1. substitutional Cl at the O site in amorphous InGaZnO$_4$, O site originally coordinated by Zn (1.91 Å) and three In (2.16, 2.16, 2.29 Å), E$_F$ at the CBM, referenced to ½Cl$_2$ and ½O$_2$: HSE06 (relaxed in HSE06) (remark: a learned potential made the glass; not checked against measurements; one site in one model) E^f (q = +1) 2.44 eV
2. chd adsorbed on Ru(0001) precovered with 1.3 hfac per nm², 1.59 nm² cell, chd: 1,3-cyclohexadiene, hfac: hexafluoroacetylacetonate: rev-vdW-DF2 (remark: this method missed its lab check on clean surfaces; the clean surface's cell may differ in width) change in adsorption energy relative to the clean surface (positive = weaker binding) -0.27 eV
3. ZnTe [F-43m], Fe on Zn's site, net spin 4 μB at charge 0 and 3 μB at charge -1: DD-r2SCAN (remark: such values missed their lab check) PL band width W(0 K) for electron capture by the 0 state 0.12 eV, emission FWHM at 0 K for hole capture in charge state -1 0.12 eV
4. α-AlF3(01-12) at its sixfold site, reaction Al* + 3 F* + 3 Zn(C2H5)2(g) → Al vacancy + Al(C2H5)3(g) + 3 ZnF(C2H5)(g) at a top Al atom (originally bonded to 6 F), 1.92 nm² cell: HSE06-D3(BJ)//r2SCAN+rVV10 (remark: r2SCAN+rVV10 missed its lab check on which materials etch) overall reaction energy per removed atom 7.52 eV
5. Al$_3$Sc [Pm$\bar{3}$m, No. 221], L1₂ structure, shear on (001) along [110], all other stresses relaxed: r2SCAN meta-GGA (remark: past the first instability in r2SCAN) minimum eigenvalue of the acoustic tensor at 24.5% shear strain 0.0 GPa
6. clean ($\bar{1}$11) face of ZrO$_2$ in the monoclinic phase, surface Zr atom (bonded to 6 O, and to Cl of the adsorbate; 1.3 Å below the adsorbate-free surface's top heavy atom; one of 3 alike) beside intact adsorbed TiCl4, coverage 0.75 × 10¹⁴ cm⁻²: r2SCAN on r2SCAN+rVV10 geometries ground-state Bader charge of Zr 2.63 e, final-state partial charge on Zr from Bader analysis, including the charge of the core hole 2.66 e, range of initial-state Zr 3d5/2 core-level shifts among like atoms (max − min) 0.25 eV
7. A-La$_2$O$_3$, Hf$_{\mathrm{La}}$-Hf$_{\mathrm{La}}$ complex, charge -1, spin 1/2, about C1 symmetry, nucleus: Hf with 5 O at 2.05 to 2.16 Å, part of the defect, 7.63 Å from the atom with the most spin: HSE06 hybrid DFT (remark: this charge is never the stable one; the cell is far too small for this state; the isotropic part lacks core polarization) ¹⁷⁷Hf principal hyperfine coupling constant (smallest in magnitude) 4.25 MHz, intermediate-magnitude principal value of the ¹⁷⁷Hf hyperfine tensor 4.29 MHz, ¹⁷⁷Hf principal hyperfine coupling constant (largest in magnitude) 4.41 MHz
8. Q³ α-cristobalite SiO$_2$(101) surface (4.9 SiOH nm⁻²), band of the bend of OH bonded to Si (mixed with the Si-O stretch of OH bonded to Si; motion of the slab's own bonds; the higher in wavenumber of 2 such; 3 modes per cell) at the reacting site before the step O-SiMe3* + Si2Cl6 → O-Si(SiCl3)Cl2* + SiMe3Cl (earlier: SiMe3(NMe2) binds at O-H and loses NMe2 as HNMe2; SiCl3 = trichlorosilyl), in-plane cell area of 1.6 nm²: r2SCAN+rVV10 (remark: not checked against measurements) out-of-plane IR intensity per cell 21 km/mol
9. RuH(PF$_3$)$_4$* → RuH(PF$_3$)$_3$* + PF$_3$* on Al/Ru-terminated RuAl(110): harmonic transition-state theory on RPBE//rev-vdW-DF2 (remark: a lower path, on which other bonds change too, may exist) log10 of the rate constant of the forward reaction in s⁻¹ at 200 °C 11.4, log10 of the rate constant of the forward reaction in s⁻¹ at 300 °C 11.8, log10 of the rate constant of the forward reaction in s⁻¹ at 400 °C 12.1, log₁₀(k_−1/s⁻¹), reverse step, per site with θ = 1 for each reacting adsorbate, T = 300 °C -3.8
10. [Ce(C$_2$H$_6$O$_7$P$_2$)(H$_2$O)$_7$]2+ cation in aqueous media, tricapped trigonal prismatic, singlet, ligand bound by 2 phosphoryl O, protonated at alcohol O and phosphoryl O ×2; ligand, in any protonation state: 1-hydroxyethane-1,1-diphosphonate: ωB97M-V/SMD//B3LYP-D4 with 12 explicit outer waters total charge on the outer waters from IAO population analysis 0.67 e
11. Zn at the Σ5 symmetric tilt GB in bcc W with boundary plane (210) and tilt axis [001], with 1.11 solute atoms per square nanometre: r2SCAN meta-GGA (remark: this method missed its lab check) segregation energy at the most favorable segregation site, referenced to the lowest-energy bulk W site (negative means segregation is favorable) -1.27 eV
12. amorphous Ga-Zn mixed oxide with a molar Ga-to-Zn ratio of 1:2, O atom (bonded to 2 Ga and 1 Zn; 3.37 Å from the defect) at interstitial H (charge +1; as a hydroxyl; nearest metals Zn at 2.3 Å, Zn at 2.4 Å, Ga at 2.5 Å, Zn at 2.8 Å and Zn at 3.0 Å): HSE06 on r2SCAN geometries (remark: such values missed their lab check; a learned potential made the glass) ¹⁷O quadrupolar coupling constant C_Q 5.62 MHz
13. amorphous Ga-Zn mixed oxide with a molar Ga-to-Zn ratio of 2:1, Ga atom (bonded to 4 O; 3.46 Å from the defect) at interstitial H (charge +1; as a hydroxyl; nearest metals Ga at 2.3 Å, Zn at 2.6 Å, Zn at 2.6 Å, Ga at 3.0 Å and Zn at 3.3 Å): r2SCAN meta-GGA (remark: such values missed their lab check; a learned potential made the glass) ⁷¹Ga quadrupole coupling constant (C_Q) -23.8 MHz, EFG asymmetry parameter η 0.68
14. Si monovacancy near the interface between Si$_4$O$_5$N$_2$ and Si(001), d = 1.0 Å into Si from interface 1, site coordinated by 1 O and 3 Si atoms: HISS (remark: one site in one model; shallow levels aren't counted) ground-state charge state in the p-type limit (E$_F$ at the Si VBM) 1 e, stable charge q with the Fermi energy at the bottom of the Si conduction band 0.00 e
15. 4H-SiC [P6$_3$mc, No. 186], V$_{\mathrm{Si}}$-H$_{\mathrm{i}}$ complex, hexagonal Si site, spin moment 2 μB in charge state -1 and 1 μB in charge state -2, metastable in charge state -2: HISS (remark: the spin is unsure; the carrier changes its orbital on the way; from an extrapolated curve; such barriers missed their lab check, and real ones can be far lower) classical thermal barrier for electron capture from the 1D configuration-coordinate model, starting charge state -1 0.06 eV
16. In-Ga-Zn oxide (amorphous, 2:1:3 metal atomic ratio), Zn atom (bonded to 5 O; to 4 O without the defect; 2.30 Å from the defect) at interstitial H (charge -1; as a hydroxyl; nearest metals Zn at 2.3 Å, Zn at 2.4 Å, Ga at 2.7 Å, Zn at 2.9 Å and Ga at 3.0 Å): r2SCAN meta-GGA (remark: such values missed their lab check; a learned potential made the glass; it may ionize in a larger cell; metals trap two of the electrons, and in HSE06 such forms are almost never as stable as charge +1) C_Q(⁶⁷Zn) -13.0 MHz, EFG asymmetry parameter η 0.40
17. monoclinic HfO$_2$, N$_{\mathrm{O}}$-Zr$_{\mathrm{Hf}}$ complex, charge 0, spin 1/2, on the O site with 3 Hf at a mean 2.08 Å, about C1 symmetry, nucleus: O with 1 Zr at 2.04 Å and 2 Hf at 2.05 to 2.15 Å, 2.79 Å from the atom with the most spin: PBEsol on HSE06 geometries (remark: this charge is never the stable one; the sign means little, as η is near 1) ¹⁷O nuclear quadrupole coupling e²Qq/h 0.71 MHz
18. zero-bias junction of w-ZnO(0001) with Hf-terminated HfN(111) on both sides, 8 cation planes thick, rock-salt HfN strained to fit the film, single domain, at the interface that the polarization points toward: r2SCAN+rVV10 (remark: not checked against measurements; an interface reacted; the film reconstructed here) interfacial separation (outermost film cations to first electrode plane) 3.17 Å, buckling Δz of the first electrode plane 0.00 Å, total Bader charge in the interface-side half of the electrode slab 12.33 e/nm², average Bader charge per O atom in the film's outermost O layer -1.38 e, furthest extent of the film's oxygen beyond its last cation layer towards the electrode 2.05 Å
19. Ti2N [P42/mnm], Cd migration by the vacancy mechanism, on Ti's site, paired with a vacancy of Ti: r2SCAN meta-GGA (remark: this method missed its lab check) activation energy of diffusion at a fixed vacancy concentration 1.34 eV
20. Al(CH$_3$)$_3$_ads → Al(CH$_3$)$_2$_ads + CH$_3$_ads on the Rh(211) slab (areal density of preadsorbed CH$_3$ = 7.5 nm⁻²), in-plane cell area 1.07 nm²: r2SCAN+rVV10//rev-vdW-DF2 (remark: the same calculation in rev-vdW-DF2 missed its lab check on clean surfaces' barriers; the layer rearranges into a higher form than its reference, and a lower one may exist; the slab's lower magnetic state isn't used) apparent activation barrier, referenced to the gas-phase reactant 0.13 eV
21. amorphous In2O3, In atom (bonded to 5 O; 3.44 Å from the defect) at interstitial H (charge -1; as a hydroxyl; nearest metals In at 2.6 Å, In at 2.7 Å, In at 2.9 Å, In at 3.2 Å and In at 3.2 Å): r2SCAN meta-GGA (remark: such values missed their lab check, which had only other elements; a learned potential made the glass; metals trap two of the electrons, and in HSE06 such forms are almost never as stable as charge +1; includes a lasting rearrangement of the glass) ¹¹⁵In NQCC (C_Q) 115 MHz, EFG asymmetry parameter η 0.81
22. clean Ir(111), ordered monolayer of the alkyne C20H38 (R-C≡CH → RCC* + ½ H2, R = octadecyl), 1-molecule cell, 3.93 molecules/nm²: optB88-vdW on rev-vdW-DF2 geometries (remark: not checked against measurements; noisy by about 0.05 eV) substrate work function before coating 5.77 eV
23. AlN, Ga$_{\mathrm{Al}}$-Ga$_{\mathrm{Al}}$ complex, charge state 0: r2SCAN meta-GGA (remark: such values missed their lab check, which had only other elements) initial-state shift in Al 2p core-electron binding energy (ΔCEBE) from its perfect-crystal value, for a single atom 2.7 Å from the defect center -0.07 eV, initial-state shift in Al 2p core-electron binding energy (ΔCEBE) from its perfect-crystal value, for a single atom 3.8 Å from the defect center -0.01 eV, initial-state shift in Al 2p core-electron binding energy (ΔCEBE) from its perfect-crystal value, for a single atom 3.9 Å from the defect center -0.02 eV, ΔE$_B$(Al 2p) relative to the perfect crystal (initial state, mean of 4 atoms 4.4 Å from the defect centre) -0.03 eV
24. amorphous In-Ga-Zn oxide (In:Ga:Zn = 1:3:6), Zn atom (with a share of the trapped electrons; neighbours O at 1.97, 2.03 and 2.12 Å; nearest metal Zn at 2.53 Å; 1.76 Å from the defect) at an O vacancy holding one H (charge -1; as H on metal; the missing O was bonded to 1 In, 1 Ga and 2 Zn; nearest metals Zn at 1.6 Å, Zn at 1.8 Å, Ga at 2.2 Å, In at 2.3 Å and Zn at 2.6 Å): HSE06 on r2SCAN geometries (remark: such values missed their lab check; a learned potential made the glass; it may ionize in a larger cell; metals trap two of the electrons, and in HSE06 such forms are almost never as stable as charge +1; the sign means little, as η is near 1) C_Q(⁶⁷Zn) 21.2 MHz, EFG asymmetry parameter η 1
25. amorphous In-Ga mixed oxide with a molar In-to-Ga ratio of 1:1, O atom (neighbours Ga at 1.82 Å (which has 4 O), In at 2.07 Å (5 O), In at 2.09 Å (6 O)), melt-quench model no. 7, without defects, 1 eV smearing, energy calibration from the experimental ZnO peak position: r2SCAN with a full core hole (remark: such values missed their lab check; a learned potential made the glass) E$_{onset}$ (O K-edge, σ = 0.25 Mb) 532.13 eV, O K-edge absorption centroid position in the 528–548 eV window 538.69 eV, O K-edge XANES peak energy (peak 1 of 3) 533.4 eV, O K-edge photoabsorption peak location (no. 2 of 3) 538.7 eV, energy of the 3rd of 3 absorption maxima at the oxygen K edge 545.1 eV
26. β-Si3N4(0001) with 6.0 OH and 6.0 NH per nm², etch step (*N)SiF3 + HF(g) + HF(g) → *NH + HF(g) + SiF4(g) (HF breaking the last Si-N back bond, with a second HF as the proton's relay; once the site has reacted with 2 HF), 1.50 nm² cell: RPBE//r2SCAN+rVV10 (remark: r2SCAN+rVV10 missed its lab check on barriers; the surface is metastable, as it has a lower form) barrier height relative to the separated reactants 1.24 eV
27. a-HfSiO$_4$, reaction Si-O + CH3OH → Si-OCH3 + H-O of one molecule with one Si-O bond, at one 1.59 Å bond selected for low product energy, attacked Si coordinated by 4 O, leaving O by 1 Si and 1 Hf, Si–O–Hf angle 103°: r2SCAN+rVV10 (remark: this method missed its lab check on reaction energies; a learned potential made the glass; other bonds change too; the search is unsure in glasses with a metal) free energy change of the reaction at 25 °C with every gaseous species at 1 bar -0.42 eV, free energy change of the reaction at 400 °C with every gaseous species at 1 bar 0.28 eV, free energy change of the reaction at 900 °C with every gaseous species at 1 bar 1.16 eV
28. amorphous In-Zn mixed oxide with a molar In-to-Zn ratio of 5:1, In atom (bonded to 6 O; 3.66 Å from the defect) at interstitial H (charge +1; as a hydroxyl; nearest metals Zn at 2.4 Å, In at 2.6 Å, In at 2.7 Å, In at 3.0 Å and In at 3.1 Å): r2SCAN meta-GGA (remark: such values missed their lab check, which had only other elements; a learned potential made the glass) ¹¹⁵In NQCC (C_Q) -295 MHz, EFG asymmetry parameter η 0.43
29. amorphous In-Zn mixed oxide with a molar In-to-Zn ratio of 1:2, Zn atom (bonded to 4 O; to 5 O without the defect; 2.23 Å from the defect) at interstitial H (charge +1; as a hydroxyl; nearest metals Zn at 2.2 Å, In at 2.5 Å, In at 2.7 Å, Zn at 2.8 Å and Zn at 2.9 Å): r2SCAN meta-GGA (remark: such values missed their lab check; a learned potential made the glass) C_Q(⁶⁷Zn) -24.7 MHz, EFG asymmetry parameter η 0.87
30. (110) surface of MgF$_2$, ligand transfer F* + HBr → Br* + HF, which hands Br to a top Mg atom (originally bonded to 5 F), surface area of 1.58 nm² per cell: ωB97M-V//r2SCAN+rVV10 (remark: r2SCAN+rVV10 missed its lab check on barriers; no saddle was found; the ligand ends on another atom) energy barrier from the adsorbed state 1.06 eV
31. the reaction Mo(PF3)6* → Mo(PF3)5* + PF3* on Mo(110) precovered with 3.4 I per nm², 1.75 nm² cell: RPBE//rev-vdW-DF2 (remark: an adsorbed state may be short-lived; the barrier may be too high, as the path starts above the reactants' lowest state; only an estimate, as no saddle converged) activation energy of the reverse reaction from the separately adsorbed products 0.63 eV
32. first intermediate in the aqueous cleavage of the Hf-O bond of Hf(OH)3-OY(OH)2(H2O) (a cluster model of doped or mixed HfO2) by H3PO4, 3 further explicit waters, etchant at 1 mol/L, a path on which the metal first binds the new group; at this point: with the bond whole and a new group other than water on the metal: B3LYP-D4/C-PCM distance between the central Hf and the leaving O 2.169 Å